Simulation summary

[r2SCAN+U] AgV(SO4)2 (R-3): dE_g/dP = 5.6 meV/GPa, computed band gap volume deformation potential = -0.22 eV, computed slope of the minimum direct gap vs. ln(V/V0) = -0.17 eV, slope of ln(magnetic moment) vs. ln(volume) = 0.01, bulk modulus under hydrostatic loading = 38.6 GPa